Computed values

When the (010) surface of Rb2Na3Br5 [C2/m] (4.5 Å film) is calculated with HSE06, the surface energy is 0.14 J/m2.
We ran SevenNet-l3i5 (machine-learned potential) on MgTiIrPt (100) [I-4m2, #119] (8.3 Å film) and found that its surface energy is 1.33 J/m2.
When Ca3Mg4 (001) [I4/mmm, #139] (14.7 Å film) is calculated with PET-MAD-S 1.6 (machine-learned potential), the surface energy is 0.51 J/m2.
When LaZn4 (100) [Cmcm, #63] (12.5 Å film) is calculated with GGA-PBEsol, the surface energy is 1.16 J/m2.
When Hf2Ta3VC6 (100) [C2/m, #12] (9.4 Å film) is calculated with r2SCAN+SOC (remark: doubtful: it includes the strain energy of another functional's geometry), the surface energy is 3.67 J/m2.
When MgHgTe2 (100) [Pmn21, #31] (4.6 Å film) is calculated with r2SCAN+rVV10+SOC (remark: doubtful: it includes the strain energy of another functional's geometry), the surface energy is 0.31 J/m2.
When Ir3Zn2 (10-11) [R-3m, #166] (4.7 Å film) is calculated with GGA-PBEsol, the surface energy is 2.41 J/m2.
We ran r²SCAN on Rb2RhCo2S4 (110) [Fmmm, #69] (9.8 Å film) and found that its surface energy is 0.81 J/m2.